HgTe (F-43m)
functional: TM
calculated bandgap: 0.0 eV
experiment: band gap = 0.0 eV (zincblende, 298 K, zero-gap, direct)

Mo4IrRhCo2 (P4/mmm, tetragonal)
functional: HSE06
atomic volume: 13 A^3/atom

VAu2 (Immm, orthorhombic), constrained to the TaAu2 lattice
functional: GGA-PBEsol
calculated bandgap: 0.0 eV

Ba2AuO2Br (R-3m, rhombohedral)
functional: HSE06
atomic volume: 27 A^3/atom

Ba2CuO3 (Immm, orthorhombic), (001)-plane biaxial strain: +3.6%
functional: LDA
calculated bandgap: 0.0 eV

BaZn2Si (Pmmn, orthorhombic)
functional: GGA-PBEsol
formation energy per atom: -0.2 eV per atom

Be3Hg3SeTe5 (P3m1, trigonal)
functional: MACE-MPA-0 (machine-learned potential)
formation energy per atom: -0.2 eV per atom

BaPb4Se5 (Immm, orthorhombic)
functional: SCAN
remark: doubtful
CBM effective mass: 0.34 m₀

Rb3AgH4 (Imm2)
functional: HLE16
calculated bandgap: 3.5 eV

SrAgAl (P-62m, hexagonal)
functional: PET-MAD-S 1.6 (machine-learned potential)
C44: 34.35 GPa
Voigt-Reuss-Hill Poisson ratio ν_VRH: 0.277
longitudinal wave velocity of the polycrystalline aggregate: 3.952 km s⁻¹
isotropic aggregate VS: 2.196 km s⁻¹
ΘD (elastic): 248.8 K

ZrCo3 (Pm-3m)
functional: GGA-PBEsol
remark: without LO-TO splitting
highest optical phonon frequency at Γ: 265 cm^-1

Ge2Si5C (P3m1, trigonal)
functional: r²SCAN
mean density of states in a window of roughly ±0.2 eV centred on EF: 0.087 states/eV per atom

Y2SnTe4 (Cm, monoclinic), P = 1 GPa
functional: r²SCAN
harmonic mean of the directional hole effective masses: 0.775 m₀

Re2MoS6, 2D form
functional: HSE06
remark: doubtful: this k-mesh is coarse for a metal
electron work function: 4.2 eV

RhNi2Cu5 (C2/m, monoclinic)
functional: MACE-MPA-0 (machine-learned potential)
B0: 154 GPa

Sc5CuSe6S2 (R3m, rhombohedral)
functional: PET-MAD-S 1.6 (machine-learned potential)
atomic volume: 24 A^3/atom

Ba2CoNi3P8 (P-4m2, tetragonal)
functional: HLE17
calculated bandgap: 0.0 eV

Sr3NbFe2S9 (P-3m1, trigonal)
functional: HSE06
remark: doubtful: it includes the strain energy of another functional's geometry
formation energy per atom: -1.1 eV per atom

Co2Cu (I4/mcm, tetragonal)
functional: r²SCAN
mean density of states in a window of roughly ±0.2 eV centred on EF: 0.896 states/eV per atom
degree of spin polarisation around EF: -68.08 %
largest local magnetic moment (spin contribution): 1.966 Bohr magnetons

tetragonal calcium titanium oxide (I4/mcm, tetragonal), under uniaxial strain of -0.75% in the [110] direction
functional: r²SCAN+D3(BJ)
energy relative to the unstrained structure: 0.600 meV per atom
σ_uniaxial (tensile > 0): -2.336 GPa

TaNbInC (P-3m1, trigonal)
functional: GGA-PBEsol
B0: 180 GPa

Cr3S4 (R-3, rhombohedral), P = 8 GPa
functional: r²SCAN
mean density of states in a window of roughly ±0.4 eV centred on EF: 0.575 states/eV per atom

Sc4RhCo2Hg (R-3m, rhombohedral), (0001)-plane biaxial strain: -2.4%
functional: GGA-PBEsol
unit-cell parameter a: 4.422 angstrom
c: 23.10 angstrom
crystallographic density Dx: 7.656 g/cc
average nearest-neighbor distance ⟨dNN⟩: 2.711 angstrom
minimum first-shell distance around Hg: 2.802 angstrom
longest Hg bond length in the first coordination shell: 3.255 angstrom

C4H9N5 (C2/c, monoclinic)
functional: SG4
calculated bandgap: 5.2 eV

C8H18N2O4 (C2/m), at 2 GPa
functional: rVV10
calculated min. direct gap: 4.706 eV

RbAlS2 (Immm, orthorhombic)
functional: TASK
photon energy at which the absorption coefficient reaches 10 μm⁻¹: 6.633 eV
reflectance at 589 nm: 7.545 %
refractive index at a wavelength of 589 nm: 1.757
imaginary refractive index (589 nm): 0.000
refractive index at a wavelength of 193 nm: 2.289
imaginary refractive index (193 nm): 0.148

Ni6ZnSn (P-6m2)
functional: MACE-MPA-0 (machine-learned potential)
C44: 57.97 GPa
Voigt-Reuss-Hill Poisson ratio ν_VRH: 0.324
longitudinal wave velocity of the polycrystalline aggregate: 5.278 km s⁻¹
isotropic aggregate VS: 2.694 km s⁻¹
ΘD (elastic): 390.0 K

ScMnFe2C (P4/mmm, tetragonal)
functional: GGA-PBEsol
c: 3.819 angstrom
crystallographic density Dx: 6.643 g/cc
average nearest-neighbor distance ⟨dNN⟩: 2.069 angstrom

LuNi2 Laves phase, constrained to the PuNi2 lattice
functional: PBEsol+SOC
mean density of states in a window of roughly ±0.2 eV centred on EF: 0.627 states/eV per atom
largest local magnetic moment (spin contribution): 0.000 Bohr magnetons

BaAl2PbO6 (R-3, rhombohedral)
functional: MACE-MPA-0+D3(BJ) (machine-learned potential)
atomic volume: 15 A^3/atom

Pd3Mg7 (Im-3m, cubic), constrained to the Pd3In7 lattice
functional: AM05
calculated bandgap: 0.0 eV

Rb2CaMgSb2 (P-4m2, tetragonal), under uniaxial strain of -0.5% in the [001] direction
functional: PET-MAD-S 1.6 (machine-learned potential)
atomic volume: 37 A^3/atom